Task: estimate the r2SCANh result for Ba₆SrCuSn₈O₂₄ (space group Cm).
Answer: formation energy -2.30 eV/atom

Task: estimate the r2SCAN result for Hg₄Zr₈N₇ (space group P3̄m1).
Answer: formation energy -1.45 eV/atom

Q: What does r2SCAN+rVV10 give for KNaBaO₂ (space group P2₁/m)?
A: The formation energy is -1.88 eV/atom.

Task: estimate the r2SCAN+rVV10 result for Ca₇Cd₄As₄Te₅ (space group R3̄m).
Answer: formation energy -1.33 eV/atom